With HSE06@PBE, we obtain for orthorhombic ZnGeN$_{2}$ a theoretical band gap of 3.3 eV. Measurements on it find a band gap of 3.3 eV (approximate value).
With DFT (r2SCAN), we obtain for ordered Sr$_{0.5}$Ca$_{0.5}$TiO$_{3}$ (I$\bar{4}$2m) (-1% uniaxial strain along [110]) an energy relative to the unstrained cell of 1.091 meV/atom and a uniaxial stress, positive in tension of -2.746 GPa.
With DFT-PBEsol, we obtain for Nowotny–Juza LiZnN (-0.8% biaxial strain in the (110) plane) (remark: without LO-TO splitting) a highest zone-center phonon of 498 cm-1.
With DFT (LDA), we obtain for ordered In$_{0.5}$Al$_{1.5}$O$_{3}$ (R32) (R3 order with 38% unlike pairs) a hole mass (harmonic mean over directions) of 1.880 m_e.
Calculations on BiNaF2I2 (P4mm, tetragonal) with revTPSS (remark: doubtful) yield a hole mass (harmonic mean over directions) of 1.278 m_e.
Calculations on La$_{2}$PbSnO$_{6}$ (R$\bar{3}$) with PBE+U yield a bulk modulus of 85 GPa.
With PBE+SOC, we obtain for lithium niobite (LiNbO$_{2}$) (at 1.5 GPa) a theoretical smallest direct gap of 1.587 eV.
Calculations on ordered PbZnSe$_{0.5}$Te$_{1.5}$ (R3m) with DFT-PBEsol yield a hole mass (harmonic mean over directions) of 0.543 m_e.
With PBE+SOC, we obtain for Pb$_{3}$Ge$_{13}$ (P3m1) (+2.25% shear strain between [1-100] and [0001]) a density of states within about 0.4 eV of the Fermi level of 0.183 states/eV per atom.
Calculations on In$_{3}$AsSb$_{2}$ (P3m1) with DFT (r2SCAN) (remark: doubtful: it includes the strain energy of another functional's geometry) yield a formation energy of -0.3 eV/atom.
With PET-MAD-S 1.6 (machine-learned potential), we obtain for zincblende FeN (+2.4% biaxial strain in the (001) plane, other dimensions held) an energy relative to the unstrained cell of 19.10 meV/atom and a mean in-plane stress, positive in tension of 13.06 GPa.
With DFT-PBE, we obtain for Pb$_{7}$Sn (P3m1) a volume of 43 Å³/atom.
With PET-OMAD-S+D3(BJ) (machine-learned potential), we obtain for ordered AlSe$_{0.75}$S$_{0.25}$ (P3m1) (-1.5% biaxial strain in the (0001) plane) a lowest optical phonon at the zone centre (negative if imaginary) of 30.11 cm⁻¹.
Calculations on CdI2-type MgBr$_{2}$ (-1% biaxial strain in the (0001) plane) with GW (G0W0 from PBE) yield a theoretical band gap of 6.6 eV. In the lab, unstrained MgBr2 (P-3m1) shows a band gap of 8.2 eV.
With DFT (r2SCAN), we obtain for ordered Rb$_{0.5}$K$_{0.5}$Cl (P4/mmm) a lowest optical phonon at the zone centre (negative if imaginary) of 46.93 cm⁻¹, a mean electronic relative permittivity of 2.242, a long-wavelength refractive index (mean over directions) of 1.497 and a birefringence (extraordinary less ordinary index) of 0.000.
Calculations on Zn$_{2}$GeTe$_{3}$ (P3m1) with DFT (LDA) yield a hole mass (harmonic mean over directions) of 0.359 m_e, an elastic constant C11 of 38.21 GPa, an elastic constant C12 of 63.21 GPa, an elastic constant C13 of 31.39 GPa and an elastic constant C33 of 71.71 GPa.